Calculated properties

At the HSE06 on r2SCAN geometries level, the recoil ejection of HfCl2 from the surface of m-HfO2(-111) (bare, then O exchanged for 2 Cl, 0.8/nm²) (whole-group outward normal kick of HfCl2 (shared ligands counted), surface bonds 5 Hf-O + 3 Cl-Hf, Hf depth 1.77 Å below the highest atom, 1.31 nm² cell at 0 K) (remark: not checked against measurements; may be of another electronic state than r2SCAN's) shows an energy required to fully detach neutral HfCl2 without re-optimisation of either fragment of 19.68 eV. At the r2SCAN level, an O atom (neighbours Ga at 1.85 Å (which has 4 O), Ga at 1.85 Å (4 O), In at 2.31 Å (5 O); 2.44 Å from the defect) at an O vacancy (charge 0; the missing O was bonded to 2 In and 2 Ga; nearest metals In at 1.9 Å, Ga at 2.1 Å, Ga at 2.2 Å, In at 2.4 Å and Zn at 2.9 Å) in amorphous In-Ga-Zn oxide (In:Ga:Zn = 2:1:2) (remark: such values missed their lab check; a learned potential made the glass; it may ionize in a larger cell) shows an electric quadrupole coupling constant C_Q of the O-17 nucleus of 5.32 MHz and a quadrupolar asymmetry parameter ηQ of 0.52. At the LDA level, polar o-Hf0.5Zr0.5O2 with 12.5% of the cations replaced by Y and 3.12% of the O sites left vacant as compensation (εxx = εyy = -2% referred to the polar phase's (111) plane, this phase's own lowest-energy orientation, one SQS realization, Hf14Zr14Y4O62) (remark: not checked against measurements) shows a pseudocubic lattice parameter, shortest axis of 5.022 Å, a second-longest pseudocubic lattice parameter of 5.056 Å and a largest pseudocubic lattice parameter of 5.151 Å. At the rev-vdW-DF2 level, an adlayer of CH3O on Ir(100) (1.19 nm² cell) shows a Φ(θ = 5.0 nm⁻²) of 3.85 eV, an average Bader charge per adsorbate at a coverage of 5.0 nm⁻² of -0.42 e, a Φ(θ = 6.7 nm⁻²) of 3.67 eV, an average Bader charge per adsorbate at a coverage of 6.7 nm⁻² of -0.45 e, a Φ(θ = 7.6 nm⁻²) of 3.53 eV and an average Bader charge per adsorbate at a coverage of 7.6 nm⁻² of -0.44 e.